crystal & space group & system & functional & remark & result \\
\hline
helium–barium neutral-atom pair in isolation & - & spin-polarized (unrestricted), lowest state found & scalar-relativistic r2SCAN & - & expectation value of S² (2.4 Å apart) 0.00; expectation value of S² (2.6 Å apart) 0.00; expectation value of S² (2.8 Å apart) 0.00; expectation value of S² (3 Å apart) 0.00; expectation value of S² (3.25 Å apart) 0.10; expectation value of S² (3.5 Å apart) 0.20 \\
gaseous ZrClI & - & name: chloroiodozirconium & binary-encounter-Bethe (BEB) theory on Hartree-Fock orbitals with an ωB97M-V threshold & not checked against measurements; its ionization threshold is unsure; Hartree-Fock's electronic state may differ from DFT's & total electron-impact ionization cross section at 50 eV 13.2 Å²; total electron-impact ionization cross section at 70 eV 13.2 Å²; total electron-impact ionization cross section at 100 eV 12.2 Å²; total electron-impact ionization cross section at 200 eV 9.13 Å²; total electron-impact ionization cross section at 500 eV 5.13 Å²; total electron-impact ionization cross section at 1000 eV 3.05 Å² \\
amorphous oxide with a metal composition of In:Ga:Zn = 2:1:3 & - & Ga atom (neighbours O at 1.89, 1.90, 2.02 and 2.02 Å; H at 1.68 Å; nearest metal Zn at 2.72 Å; 1.68 Å from the defect) at interstitial H (charge -1; as H on metal; nearest metals Ga at 1.7 Å, Zn at 2.0 Å, Zn at 2.4 Å, Zn at 2.8 Å and Zn at 3.2 Å) & r2SCAN ΔSCF & not checked against measurements; a learned potential made the glass; usually not the lowest form at this charge; without the cell's charged background, about 0.2 eV higher per unit of positive charge & core-level Ga 2p binding-energy shift (relative to its element's mean in the defect-free film) -0.42 eV \\
Si-H scission by HF (aq., SiH(SiH3)2-H cluster for Si) & - & microsolvated by 3 extra waters, 1 mol/L etchant, associative route & r2SCAN-D4/SMD//B3LYP-D4 & this method missed its lab check & Gibbs energy of the reactant complex relative to the separated reactants (25 °C) 29.1 kJ/mol; Gibbs energy of the first transition state relative to the separated reactants (Si-F forms and 2 H transfers, 25 °C) 80.8 kJ/mol; Gibbs energy of the intermediate relative to the separated reactants (adduct, 25 °C) 81.2 kJ/mol; Gibbs energy of the product complex relative to the separated reactants (25 °C) -22.5 kJ/mol \\
(110) face of silicon capped with hydrogen atoms & - & reaction Cl(g) + H* → HCl(g) (abstraction by a radical) at a surface Si atom, 1.25 nm² supercell & rev-vdW-DF2//r2SCAN+rVV10 & r2SCAN+rVV10 missed its lab check on barriers; no saddle was found & overall barrier (largest rise from any state to a later one, desorption included) 0.24 eV \\
free-standing (101) slab of polar orthorhombic (Pca21) ZrO2 with 8 cation layers & - & polar axis ∥ c, double-sided HCl adsorption at 3 per 37 Å² per face & one-shot HSE06 on r2SCAN+rVV10 orbitals and geometries & not checked against measurements; it may have no barrier to the lower form; sensitive to the arrangement of H; only metastable & change in ionisation energy from the bare film (from the bulk band edge, mean of both faces) 2.02 eV \\
layered hexagonal AlN alloyed with In (33.3% of the cation sublattice), flat layers imposed & - & on a wurtzite-phase (0001) template at -1% epitaxial strain, single quasirandom Al32In16N48 supercell & r2SCAN+rVV10 & - & volume per cation site 22.58 Å³; c/a ratio 1.577; mean in-plane stress (positive if tensile) -28.2 GPa \\
clean (110) surface of NiAl & - & surface Al atom (bonded to 6 Ni and 3 Al, and to O of the adsorbate; 0.1 Å above the adsorbate-free surface's top heavy atom) beside intact adsorbed COS, coverage 1.08 × 10¹⁴ cm⁻² & RPBE ΔSCF on r2SCAN+rVV10 geometries & its lab check passed, but had no case like this; at best metastable, as a reacted form is lower & core-level Al 2p3/2 binding-energy shift (relative to the substrate's own line) 0.53 eV \\
Li adatom on a freestanding 2H-MoS2 monolayer & - & - & r2SCAN+rVV10 & depends on the cell's size; a carrier spreads over the cell; not checked against measurements & formation energy when neutral (from bcc Li) -0.38 eV \\
single Cu interstitial in amorphous sp² BN & - & Fermi level in the centre of the gap & r2SCAN+rVV10 on r2SCAN geometries & not checked against measurements; the glass is a bond-switching model; the guest binds to a flaw of the glass in some cells & most stable charge state 1 e \\
zinc- and tungsten-codoped wurtzite AlN, with 25% and 8.33% of cation sites occupied, respectively & - & σ = 0, Al32Zn12W4N48 SQS (one configuration), lowest path found for P reversal of 48 f.u., no constraint on the path & DFT-PBEsol & not checked against measurements & switching barrier 84.5 meV per formula unit \\
oxidation by aqueous H2O2 of the Si–Si bond in silicon modeled as a SiH2(OH)–SiH(SiH3)2 cluster & - & 1 M etchant, +3 explicit H2O, multi-step oxidation & ωB97M-V/C-PCM//B3LYP-D4 & this method missed its lab check & Gibbs energy of the reactant complex relative to the separated reactants (25 °C) 30.1 kJ/mol; Gibbs energy of the first intermediate relative to the separated reactants (adduct, 25 °C) 77.0 kJ/mol; Gibbs energy of the second transition state relative to the separated reactants (2 H transfers, 25 °C) 79.0 kJ/mol; Gibbs energy of the second intermediate relative to the separated reactants (adduct, 25 °C) 39.4 kJ/mol; Gibbs energy of the third transition state relative to the separated reactants (Si-O forms, Si-Si breaks, O-O breaks and H transfer, 25 °C) 90.8 kJ/mol; Gibbs energy of the product complex relative to the separated reactants (25 °C) -498.7 kJ/mol \\
SF6(ads) on a-Al2O3, OH site density 7.2 /nm² & - & molecular adsorption, coverage 0.90 nm⁻² & ωB97M-V//r2SCAN+rVV10 & not checked against measurements; one small patch, and a learned potential made the glass; the surface is metastable, as it has a lower form; a bond of the surface opens & adsorption energy (negative if bound) -0.42 eV \\
O interstitial in an amorphous Ga-Zn mixed oxide (Ga:Zn = 1:5 by moles of metal) & - & site where the 0 charge state forms a peroxide anion, each O coordinated to two Zn, at 1.93 and 2.08 Å for one O and 1.94 and 1.98 Å for the other & DFT-HSE06 & a learned potential made the glass; not checked against measurements, and a related check on crystals missed; a single hole may be bound too weakly; one site in one model; includes a lasting rearrangement of the glass; a lower form of another sort isn't counted & effective correlation energy U -1.40 eV \\
copper & Fm-3m & V_Cu-mediated In_Cu diffusion, path: the lowest for long-range travel & DFT-PBEsol & this method missed its lab check & migration volume (positive if pressure raises the barrier) 1.7 Å³; slope of the migration barrier with tensile biaxial strain in the (111) plane (minimum over orientations) -29 meV/%; slope of the migration barrier with tensile biaxial strain in the (111) plane (maximum over orientations) -17 meV/%; slope of the migration barrier with tensile strain under uniaxial stress along [100] (minimum over orientations) -64 meV/%; slope of the migration barrier with tensile strain under uniaxial stress along [100] (maximum over orientations) 37 meV/% \\
solid Pb(Me)4 & - & molecular crystal, space group Pa-3, 8 formula units per primitive cell & r2SCAN-D4//rev-vdW-DF2 & the same calculation in rev-vdW-DF2 missed its lab check on differences between like compounds; the crystal has an imaginary mode & static sublimation energy (no vibrations) 52.6 kJ/mol; sublimation enthalpy at 298 K 45.1 kJ/mol; D4 dispersion part of the static sublimation energy 32.7 kJ/mol \\
loss of hydrogen to the surface, cyclo[C(CHCH3)CHCHCHCH]* → cyclo[C(CHCH2)CHCHCHCH]* + H*, on Ru/Si-terminated CsCl-type RuSi(110) & - & - & RPBE//rev-vdW-DF2 & - & activation barrier from the adsorbed reactant 1.08 eV; energy of the transition state relative to the gas-phase reactant 0.95 eV \\
amorphous oxide with a metal composition of In:Ga:Zn = 1:2:1 & - & O atom (bonded to 1 In, 1 Ga and 2 Zn; 3.14 Å from the defect) at interstitial H (charge -1; as a hydroxyl; nearest metals Ga at 2.5 Å, Ga at 2.6 Å, Ga at 2.6 Å, Ga at 2.6 Å and In at 2.6 Å) & LAK on r2SCAN geometries & such values missed their lab check; a learned potential made the glass; metals trap two of the electrons, and in HSE06 such forms are almost never as stable as charge +1 & quadrupole coupling C_Q of ¹⁷O -2.27 MHz \\
phosphorus-doped oxide (PSG) with 1 P per 8 Si (Si32P4O74 cell) & - & one CO2 molecule, closest guest–host pair C···O at 2.48 Å, in one cell's bottleneck, bounded by a ring of 7 Si, 1 P and 8 O and centred 2.04 Å from the nearest atom of the glass without the guest & r2SCAN+rVV10 & the glass is a bond-switching model & length of the hop over the barrier 3.6 Å; largest net move of an atom of the glass in the hop over the barrier 0.6 Å; barrier of that single hop from its shallower side (at coarser settings) 0.19 eV; barrier of that single hop from its deeper side (at coarser settings) 1.41 eV \\
gas-phase reaction Ti(NMe2)4 + NH3 → Ti(NH2)(NMe2)3 + HNMe2 & - & - & PBE0-D3(BJ) & not checked against measurements; the barrier from the reactants' complex may be much higher & activation enthalpy at 298 K (one step, from separated reactants) 46.2 kJ/mol; activation entropy at 298 K and 1 bar (one step, from separated reactants) -158 J/(mol K) \\
gas-phase dipolar dissociation e⁻ + IrCl(CO)3 → IrCl(CO)2⁻ + CO⁺ + e⁻ & - & - & B2GP-PLYP-D3(BJ)//ωB97X-D3(BJ) & not checked against measurements & thermochemical threshold energy at 0 K 13.38 eV \\
bare W(110) & - & ordered monolayer of the amine C12H27N (R-NH2 → RNH2*, R = dodecyl), 4.04 molecules per nm², 2 per cell & rev-vdW-DF2 & this kind of calculation missed its lab check; such tilts were far too large & mean tilt of the tails from the surface normal 47 degrees \\
CH2NH adsorbed on Ni(111) & - & - & rev-vdW-DF2 & this method missed its lab check on binding energies & harmonic free energy of adsorption at 10 Pa (200 °C) -0.05 eV; harmonic free energy of adsorption at 10 Pa (300 °C) 0.21 eV; harmonic free energy of adsorption at 10 Pa (400 °C) 0.48 eV \\
Cl on O's site in amorphous In-Ga-Zn oxide (In:Ga:Zn = 2:1:1) & - & at an O site originally bonded to Ga at 1.83 Å, Ga at 1.84 Å, Zn at 2.03 Å, Fermi level at the conduction band minimum, against ½Cl2 and ½O2 & HISS & a learned potential made the glass; not checked against measurements; one site in one model & formation energy (charge +1) 2.62 eV; formation energy (charge -1) 3.81 eV \\
TiN(001)/a-HfO2/TiN(001) stack with 5.2 extra O atoms per nm² & - & O atom (bonded to 1 Ti at 1.74 Å and 1 Hf at 2.12 Å with an angle of 151°; 1.7 Å from the defect's centre; 1.9 Å into the amorphous HfO2 from the electrode's outer plane) at a Ti vacancy (in the electrode's outer plane) in a stack & PBEsol ΔSCF on r2SCAN geometries & atoms' shifts narrowly missed their lab check; one small model of the interface; the stack has a lower, rebuilt form; atoms move off their sites; the shift's zero is unsure by a few tenths of an eV & core-level O 1s binding-energy shift (relative to the mean line 3 to 5.5 Å from the metal in the amorphous HfO2 without the defect) -0.72 eV; initial-state part of the O 1s shift (relative to the mean line 3 to 5.5 Å from the metal in the amorphous HfO2 without the defect) -0.11 eV; final-state (screening) part of the O 1s shift (relative to the mean line 3 to 5.5 Å from the metal in the amorphous HfO2 without the defect) -0.61 eV \\
underdense amorphous InGaZnO4 of density 5.53 g/cm³ & - & O atom (bonded to 1 In and 2 Ga; 2.51 Å from the defect) at an O vacancy holding one H (charge +1; as H on metal; the missing O was bonded to 1 In, 2 Ga and 1 Zn; nearest metals Ga at 1.7 Å, In at 2.5 Å, Ga at 2.6 Å, Zn at 2.7 Å and Ga at 3.4 Å) & LAK on r2SCAN geometries & such values missed their lab check; a learned potential made the glass & quadrupole coupling C_Q of ¹⁷O 5.11 MHz \\
Ga dangling bond (back-bonds to two As and one O) near Al2O3 on In0.5Ga0.5As(001) with a cation-terminated surface & - & 0.5 Å into the In0.5Ga0.5As from interface 1, the upper cation-terminated (001) face of In0.5Ga0.5As against Al2O3, total charge 0, reaction: Ga• + H2 → Ga-H + H & RPBE & one path at one site in one model; the released atom ends up bonded, not free; not checked against measurements & forward barrier 0.92 eV \\
vanadium–ruthenium neutral-atom pair in isolation & - & lowest electronic state found, relative to the separated-atom limit & scalar-relativistic MP2 & not checked against measurements & interaction energy (0.7 Å apart) 524.9 eV; interaction energy (0.8 Å apart) 290.3 eV; interaction energy (0.9 Å apart) 164.1 eV; interaction energy (1 Å apart) 93.25 eV; interaction energy (1.1 Å apart) 51.41 eV; interaction energy (1.5 Å apart) -5.119 eV \\
Ta(CF3)Cl4 → TaCl4 + CF3 (gas phase) & - & - & r2SCAN-D4//ωB97X-D3(BJ) & not checked against measurements & bond dissociation energy at 0 K 2.11 eV \\
gaseous trimethyl(trimethylphosphine)gold (AuMe3(PMe3)) & - & Au atom (bonded to 3 C and P), isolated-molecule calculation & RPBE ΔSCF on r2SCAN+rVV10 geometries & its lab check passed, but lacked some of these elements; its calibration, in a metal, may not carry over; less sure for a transition metal in a compound & core-level Au 4f7/2 binding energy (from the vacuum level, calibrated to one measured line) 90.78 eV \\
the gas-phase ligand exchange MoOCl4 + Al(CH3)3 → MoO(CH3)Cl3 + Al(CH3)2Cl & - & - & ωB97M-V//ωB97X-D3(BJ) & not checked against measurements & reaction enthalpy at 298 K -93.7 kJ/mol; Gibbs energy of reaction at 100 °C and 1 bar -98.7 kJ/mol; Gibbs energy of reaction at 200 °C and 1 bar -100.4 kJ/mol; Gibbs energy of reaction at 300 °C and 1 bar -102.1 kJ/mol; Gibbs energy of reaction at 400 °C and 1 bar -103.8 kJ/mol \\
zinc blende boron phosphide & - & Zr-for-B substitution & DFT-r2SCAN & - & unpaired electrons (charge +1) 0.0; unpaired electrons (charge 0) 1; local moment on the Zr atom (charge 0, in its PAW sphere) 0.28 μB \\